HSE06, on the structure from r2SCANh predicts that PbTi3O7 (I-4m2) has an electronic permittivity in HSE06 of 6.09.
HSE06, on the structure from r2SCAN+rVV10 predicts that orthorhombic Bi3TaO7 (C2221) has an electronic permittivity in HSE06 of 5.65.
HSE06, on the structure from PBE0 gives orthorhombic KNbB2O6 (Pmn21) an electronic permittivity in HSE06 of 2.93.
HSE06, on the structure from r2SCANh predicts that tetragonal CdZn3Si4As8 (P-4) has an electronic permittivity in HSE06 of 10.34.
HSE06, on the structure from r2SCAN+rVV10 gives trigonal HgMoAsPSe2 (P3m1) an electronic permittivity in HSE06 of 14.30.
HSE06, on the structure from r2SCAN+rVV10 gives Ta2MoO8 (Cmm2) an electronic permittivity in HSE06 of 5.53.
HSE06, on the structure from r2SCAN+rVV10 gives trigonal RbErBeCl6 (P3) an electronic permittivity in HSE06 of 2.51.
HSE06, on the structure from r2SCAN predicts that LiBO2 (Cmc21) has an electronic permittivity in HSE06 of 2.40.
HSE06, on the structure from r2SCAN predicts that tetragonal La3Ti2Ge4N11 (P4bm) has an electronic permittivity in HSE06 of 5.64.
HSE06, on the structure from r2SCAN predicts that trigonal GdAu3O6 (P-3m1) has an electronic permittivity in HSE06 of 5.29.
Experiment gives PbTe (rock-salt, Fm-3m) an electronic permittivity of 32.6. HSE06, on the structure from rev-vdW-DF2 gives orthorhombic PbTe (Cmcm) an electronic permittivity in HSE06 of 19.30.
HSE06, on the structure from r2SCAN predicts that brannerite-type MgV2O6 has an electronic permittivity in HSE06 of 4.32.
HSE06, on the structure from r2SCAN+rVV10 predicts that trigonal RbLi2ErCl6 (P312) has an electronic permittivity in HSE06 of 2.42.
As measured, ZnSiAs2 (I-42d) has an electronic permittivity of 10.475 (along c). HSE06, on the structure from r2SCANh predicts that chalcopyrite ZnSiAs2 (I-42d) has an electronic permittivity in HSE06 of 10.21.
HSE06, on the structure from r2SCAN gives orthorhombic NaGa2(N3)N2 (Cmc21) an electronic permittivity in HSE06 of 3.65.
HSE06, on the structure from r2SCAN+rVV10 predicts that triclinic NaLiV2Mo2O12 (P1) has an electronic permittivity in HSE06 of 4.91.
HSE06, on the structure from r2SCAN+rVV10 gives monoclinic SnSiTe2 (Cm) an electronic permittivity in HSE06 of 42.75.
HSE06, on the structure from r2SCAN gives triclinic NaAsP2O7 (P1) an electronic permittivity in HSE06 of 2.88.
HSE06, on the structure from r2SCAN gives rhombohedral ZnThF6 (R-3m) an electronic permittivity in HSE06 of 2.74.
HSE06, on the structure from r2SCAN gives BeCdZn2P4 (Pc) an electronic permittivity in HSE06 of 12.15.
HSE06, on the structure from r2SCAN predicts that rhombohedral GdBiFe2O6 (R3) has an electronic permittivity in HSE06 of 5.78.
HSE06, on the structure from r2SCAN predicts that GdBiCr2O6 (Pmc21) has an electronic permittivity in HSE06 of 5.52.
HSE06, on the structure from r2SCAN predicts that sulvanite-type Cu3VTe4 has an electronic permittivity in HSE06 of 8.70.
HSE06, on the structure from r2SCAN predicts that orthorhombic Ti2Sn3O10 (Pca21) has an electronic permittivity in HSE06 of 4.52.
HSE06, on the structure from r2SCAN+rVV10 predicts that orthorhombic NaGa(CN2)2 (Pnma) has an electronic permittivity in HSE06 of 3.01.
HSE06, on the structure from r2SCAN gives monoclinic NaGdMnTiO6 (Pc) an electronic permittivity in HSE06 of 5.83.
HSE06, on the structure from r2SCAN predicts that monoclinic CsSbP2O7 (C2) has an electronic permittivity in HSE06 of 2.58.
HSE06, on the structure from r2SCAN+rVV10 predicts that rhombohedral HgAsP (R3m) has an electronic permittivity in HSE06 of 13.26.
HSE06, on the structure from r2SCAN predicts that orthorhombic Li2BeF4 (Cmcm) has an electronic permittivity in HSE06 of 1.89.
HSE06, on the structure from r2SCAN predicts that orthorhombic GdNbO3 (Pca21) has an electronic permittivity in HSE06 of 6.86.
HSE06, on the structure from r2SCAN+rVV10 gives triclinic ThGe4S6 (P-1) an electronic permittivity in HSE06 of 7.78.